Computed values

Task: estimate the HSE06 on r²SCAN geometries result for an In atom (bonded to 5 O and 1 H; to 6 O without the defect; 2.05 Å from the defect) at an O vacancy holding two H (charge +2; as one H on metal and a hydroxyl; the missing O was bonded to 3 In; nearest metals In at 2.0 Å, In at 2.2 Å, In at 2.2 Å, Ga at 3.0 Å and Zn at 3.1 Å) in amorphous mixed oxide of indium, gallium and zinc in the atomic proportions 4:2:3 (remark: such values missed their lab check, which had only other elements; a learned potential made the glass).
Answer: ¹¹⁵In nuclear quadrupole coupling constant (C_Q) -317 MHz

Q: What does r²SCAN with semicore states give for an In atom (bonded to 6 O at 2.09 to 2.26 Å) in amorphous mixed oxide of indium, gallium and zinc in the atomic proportions 2:3:1 (pristine structure from quench run 2) (remark: such values missed their lab check, which had only other elements; a learned potential made the glass)?
A: The ¹¹⁵In nuclear quadrupole coupling constant (C_Q) is -53 MHz.

Q: What does LAK on r²SCAN geometries give for an In atom (bonded to 6 O at 2.11 to 2.23 Å) in amorphous mixed oxide of indium, gallium and zinc in the atomic proportions 3:1:1 (pristine structure from quench run 4) (remark: such values missed their lab check, which had only other elements; a learned potential made the glass)?
A: The ¹¹⁵In nuclear quadrupole coupling constant (C_Q) is 168 MHz.

Task: estimate the r²SCAN result for an In atom (bonded to 5 O; 3.41 Å from the defect) at interstitial H (charge -1; as H on metal; nearest metals Ga at 1.7 Å, Zn at 2.0 Å, Zn at 2.4 Å, Zn at 2.8 Å and Zn at 3.2 Å) in amorphous mixed oxide of indium, gallium and zinc in the atomic proportions 2:1:3 (remark: such values missed their lab check, which had only other elements; a learned potential made the glass; usually not the lowest form at this charge).
Answer: ¹¹⁵In nuclear quadrupole coupling constant (C_Q) 207 MHz and EFG asymmetry parameter η 0.13

Task: estimate the LAK on r²SCAN geometries result for an In atom (bonded to 5 O; to 6 O without the defect; 2.32 Å from the defect) at an O vacancy (charge +2; the missing O was bonded to 3 In and 1 Ga; nearest metals Ga at 2.2 Å, In at 2.2 Å, In at 2.3 Å, In at 2.6 Å and Ga at 3.4 Å) in amorphous InGaZnO₄ (remark: such values missed their lab check, which had only other elements; a learned potential made the glass).
Answer: ¹¹⁵In nuclear quadrupole coupling constant (C_Q) -193 MHz

Task: estimate the HSE06 on r²SCAN geometries result for an In atom (bonded to 6 O; to 7 O without the defect; 2.31 Å from the defect) at an O vacancy (charge +2; the missing O was bonded to 3 In and 1 Zn; nearest metals Zn at 2.1 Å, In at 2.2 Å, In at 2.3 Å, In at 2.3 Å and Ga at 3.4 Å) in amorphous mixed oxide of indium, gallium and zinc in the atomic proportions 10:1:1 (remark: such values missed their lab check, which had only other elements; a learned potential made the glass).
Answer: ¹¹⁵In nuclear quadrupole coupling constant (C_Q) 118 MHz

Q: What does LAK on r²SCAN geometries give for an In atom (bonded to 6 O; 3.16 Å from the defect) at interstitial H (charge -1; as H on metal; nearest metals In at 1.8 Å, In at 2.0 Å, In at 2.8 Å, In at 3.2 Å and In at 3.3 Å) in amorphous In₂O₃ (remark: such values missed their lab check, which had only other elements; a learned potential made the glass; usually not the lowest form at this charge)?
A: The ¹¹⁵In nuclear quadrupole coupling constant (C_Q) is -276 MHz.

Q: What does LAK on r²SCAN geometries give for an In atom (bonded to 6 O; 3.55 Å from the defect) at an O vacancy (charge 0; the missing O was bonded to 2 In and 1 Ga; nearest metals In at 1.5 Å, In at 1.8 Å, Ga at 1.9 Å, Ga at 3.5 Å and In at 3.6 Å) in amorphous In-Ga oxide (In:Ga = 2:1) (remark: such values missed their lab check, which had only other elements; a learned potential made the glass)?
A: The ¹¹⁵In nuclear quadrupole coupling constant (C_Q) is -188 MHz.

Q: What does LAK on r²SCAN geometries give for an In atom (bonded to 6 O; 2.99 Å from the defect) at interstitial H (charge +1; as a hydroxyl; nearest metals In at 2.4 Å, In at 2.5 Å, Ga at 2.6 Å, In at 2.8 Å and In at 3.0 Å) in amorphous mixed oxide of indium, gallium and zinc in the atomic proportions 2:1:1 (remark: such values missed their lab check, which had only other elements; a learned potential made the glass)?
A: The ¹¹⁵In nuclear quadrupole coupling constant (C_Q) is -175 MHz.

Task: estimate the HSE06 on r²SCAN geometries result for an In atom (bonded to 6 O; 3.84 Å from the defect) at an O vacancy holding one H (charge +1; as H on metal; the missing O was bonded to 2 In and 2 Zn; nearest metals Zn at 1.9 Å, In at 2.1 Å, In at 2.9 Å, Zn at 3.1 Å and Ga at 3.1 Å) in amorphous mixed oxide of indium, gallium and zinc in the atomic proportions 3:1:2 (remark: such values missed their lab check, which had only other elements; a learned potential made the glass).
Answer: ¹¹⁵In nuclear quadrupole coupling constant (C_Q) -227 MHz

Q: What does HSE06 on r²SCAN geometries give for an In atom (bonded to 5 O; 3.16 Å from the defect) at an O vacancy holding two H (charge +2; as one H on metal and a hydroxyl; the missing O was bonded to 3 In; nearest metals In at 1.8 Å, In at 2.2 Å, In at 2.3 Å, In at 3.7 Å and In at 3.7 Å) in amorphous In-Ga oxide (In:Ga = 3:1) (remark: such values missed their lab check, which had only other elements; a learned potential made the glass)?
A: The ¹¹⁵In nuclear quadrupole coupling constant (C_Q) is -442 MHz.

Task: estimate the LAK on r²SCAN geometries result for an In atom (bonded to 6 O; 3.82 Å from the defect) at interstitial H (charge -1; as H on metal; nearest metals In at 1.8 Å, In at 2.0 Å, In at 2.9 Å, In at 3.0 Å and Ga at 3.0 Å) in amorphous In-Ga-Zn oxide (In:Ga:Zn = 4:1:1) (remark: such values missed their lab check, which had only other elements; a learned potential made the glass; usually not the lowest form at this charge).
Answer: ¹¹⁵In nuclear quadrupole coupling constant (C_Q) 268 MHz

Q: What does r²SCAN give for an In atom (bonded to 6 O at 2.10 to 2.29 Å) in amorphous mixed oxide of indium, gallium and zinc in the atomic proportions 2:1:2 (pristine structure from quench run 4) (remark: such values missed their lab check, which had only other elements; a learned potential made the glass)?
A: The ¹¹⁵In nuclear quadrupole coupling constant (C_Q) is -112 MHz and the EFG asymmetry parameter η is 0.60.

Q: What does r²SCAN with semicore states give for an In atom (bonded to 6 O at 2.09 to 2.42 Å) in amorphous InZnO_x (In/Zn = 2/1) (pristine structure from quench run 2) (remark: such values missed their lab check, which had only other elements; a learned potential made the glass)?
A: The ¹¹⁵In nuclear quadrupole coupling constant (C_Q) is 205 MHz.

Task: estimate the LAK on r²SCAN geometries result for an In atom (bonded to 5 O; to 6 O without the defect; 3.89 Å from the defect) at interstitial H (charge -1; as a hydroxyl; nearest metals Ga at 2.5 Å, In at 2.7 Å, Ga at 2.8 Å, In at 3.0 Å and Zn at 3.1 Å) in amorphous mixed oxide of indium, gallium and zinc in the atomic proportions 1:1:2 (remark: such values missed their lab check, which had only other elements; a learned potential made the glass; the structure isn't a minimum in HSE06; metals trap two of the electrons, and in HSE06 such forms are almost never as stable as charge +1; includes a lasting rearrangement of the glass).
Answer: ¹¹⁵In nuclear quadrupole coupling constant (C_Q) -172 MHz

Task: estimate the LAK on r²SCAN geometries result for an In atom (bonded to 6 O; 3.78 Å from the defect) at an O vacancy holding one H (charge +1; as H on metal; the missing O was bonded to 1 In, 2 Ga and 1 Zn; nearest metals Ga at 1.8 Å, In at 2.0 Å, Ga at 2.5 Å, Zn at 2.6 Å and Ga at 3.7 Å) in amorphous In-Ga-Zn oxide (In:Ga:Zn = 1:2:1) (remark: such values missed their lab check, which had only other elements; a learned potential made the glass).
Answer: ¹¹⁵In nuclear quadrupole coupling constant (C_Q) -409 MHz

Q: What does LAK on r²SCAN geometries give for an In atom (bonded to 6 O; to 5 O without the defect; 3.59 Å from the defect) at an O vacancy (charge +2; the missing O was bonded to 2 In, 1 Ga and 1 Zn; nearest metals In at 2.1 Å, Ga at 2.2 Å, Zn at 2.5 Å, Zn at 3.6 Å and In at 3.6 Å) in amorphous mixed oxide of indium, gallium and zinc in the atomic proportions 1:3:2 (remark: such values missed their lab check, which had only other elements; a learned potential made the glass)?
A: The ¹¹⁵In nuclear quadrupole coupling constant (C_Q) is -299 MHz.

Q: What does LAK on r²SCAN geometries give for an In atom (bonded to 5 O; 3.95 Å from the defect) at an O vacancy holding one H (charge +1; as H on metal; the missing O was bonded to 2 In and 2 Zn; nearest metals Zn at 2.0 Å, In at 2.3 Å, Zn at 2.4 Å, In at 2.5 Å and Zn at 2.9 Å) in amorphous mixed oxide of indium, gallium and zinc in the atomic proportions 5:1:6 (remark: such values missed their lab check, which had only other elements; a learned potential made the glass)?
A: The ¹¹⁵In nuclear quadrupole coupling constant (C_Q) is 265 MHz.

Task: estimate the HSE06 on r²SCAN geometries result for an In atom (bonded to 5 O; 3.66 Å from the defect) at an O vacancy holding one H (charge -1; as H on metal; the missing O was bonded to 3 In and 1 Ga; nearest metals Ga at 1.6 Å, In at 1.7 Å, In at 2.3 Å, In at 2.5 Å and Ga at 3.7 Å) in amorphous mixed oxide of indium, gallium and zinc in the atomic proportions 3:2:1 (remark: such values missed their lab check, which had only other elements; a learned potential made the glass; it may ionize in a larger cell; metals trap two of the electrons, and in HSE06 such forms are almost never as stable as charge +1).
Answer: ¹¹⁵In nuclear quadrupole coupling constant (C_Q) 241 MHz

Task: estimate the r²SCAN result for an In atom (neighbours O at 2.08, 2.09, 2.11, 2.13 and 2.16 Å; nearest metal Zn at 3.12 Å; 2.65 Å from the defect) at interstitial H (charge +1; as a hydroxyl; nearest metals Zn at 2.4 Å, In at 2.5 Å, Zn at 2.6 Å, In at 2.7 Å and Zn at 2.7 Å) in amorphous InZnO_x (In/Zn = 1/1) (remark: such values missed their lab check, which had only other elements; a learned potential made the glass; includes a lasting rearrangement of the glass).
Answer: ¹¹⁵In nuclear quadrupole coupling constant (C_Q) 208 MHz and EFG asymmetry parameter η 0.71

Task: estimate the r²SCAN result for an In atom (bonded to 5 O at 2.08 to 2.28 Å) (the lower in coupling of 2 such) in amorphous In-Zn oxide (In:Zn = 5:1) (defect-free, quenched sample 1) (remark: such values missed their lab check, which had only other elements; a learned potential made the glass).
Answer: ¹¹⁵In nuclear quadrupole coupling constant (C_Q) -266 MHz and EFG asymmetry parameter η 0.84

Q: What does HSE06 on r²SCAN geometries give for an In atom (bonded to 5 O at 2.07 to 2.20 Å) in amorphous In-Ga-Zn oxide (In:Ga:Zn = 5:1:3) (defect-free, quenched sample 3) (remark: such values missed their lab check, which had only other elements; a learned potential made the glass)?
A: The ¹¹⁵In nuclear quadrupole coupling constant (C_Q) is -227 MHz.

Q: What does LAK on r²SCAN geometries give for an In atom (bonded to 5 O; 3.71 Å from the defect) at interstitial H (charge -1; as H on metal; nearest metals In at 1.8 Å, Ga at 2.7 Å, In at 2.9 Å, Ga at 3.3 Å and Ga at 3.7 Å) in amorphous mixed oxide of indium, gallium and zinc in the atomic proportions 2:2:1 (remark: such values missed their lab check, which had only other elements; a learned potential made the glass; usually not the lowest form at this charge; includes a lasting rearrangement of the glass)?
A: The ¹¹⁵In nuclear quadrupole coupling constant (C_Q) is -310 MHz.

Task: estimate the r²SCAN with semicore states result for an In atom (bonded to 6 O at 2.08 to 2.37 Å) in amorphous InZnO_x (In/Zn = 1/2) (pristine structure from quench run 2) (remark: such values missed their lab check, which had only other elements; a learned potential made the glass).
Answer: ¹¹⁵In nuclear quadrupole coupling constant (C_Q) 277 MHz

Task: estimate the HSE06 on r²SCAN geometries result for an In atom (bonded to 5 O; 3.87 Å from the defect) at an O vacancy (charge 0; the missing O was bonded to 4 Ga; nearest metals Ga at 1.3 Å, Ga at 1.6 Å, Ga at 2.3 Å, Ga at 2.3 Å and Ga at 3.4 Å) in amorphous InGaO_x (In/Ga = 1/5) (remark: such values missed their lab check, which had only other elements; a learned potential made the glass).
Answer: ¹¹⁵In nuclear quadrupole coupling constant (C_Q) 449 MHz

Q: What does r²SCAN give for an In atom (with a share of the trapped electrons; neighbours O at 2.11, 2.24, 2.30 and 2.32 Å; nearest metal Zn at 2.89 Å; 1.76 Å from the defect) at an O vacancy (charge 0; the missing O was bonded to 1 In, 1 Ga and 1 Zn; nearest metals Ga at 1.7 Å, In at 1.8 Å, Zn at 2.5 Å, Zn at 3.3 Å and Zn at 3.5 Å) in amorphous mixed oxide of indium, gallium and zinc in the atomic proportions 1:3:6 (remark: such values missed their lab check, which had only other elements; a learned potential made the glass)?
A: The ¹¹⁵In nuclear quadrupole coupling constant (C_Q) is -232 MHz and the EFG asymmetry parameter η is 0.21.

Q: What does r²SCAN with semicore states give for an In atom (bonded to 5 O at 2.08 to 2.14 Å) in amorphous InGaO_x (In/Ga = 1/2) (pristine structure from quench run 2) (remark: such values missed their lab check, which had only other elements; a learned potential made the glass)?
A: The ¹¹⁵In nuclear quadrupole coupling constant (C_Q) is -169 MHz.

Task: estimate the LAK on r²SCAN geometries result for an In atom (bonded to 5 O; to 6 O without the defect; 2.76 Å from the defect) at an O vacancy holding one H (charge +1; as H on metal; the missing O was bonded to 2 In and 1 Ga; nearest metals Ga at 1.7 Å, In at 2.1 Å, In at 2.8 Å, Ga at 3.1 Å and Ga at 3.2 Å) in amorphous InGaO_x (In/Ga = 1/1) (remark: such values missed their lab check, which had only other elements; a learned potential made the glass).
Answer: ¹¹⁵In nuclear quadrupole coupling constant (C_Q) 322 MHz